{"compound": "Hf3BC2", "space_group": "I4/mmm", "system": "at 4 GPa", "method": "rSCAN", "average DOS within approximately ±0.2 eV of the Fermi level [states/eV per atom]": 0.252}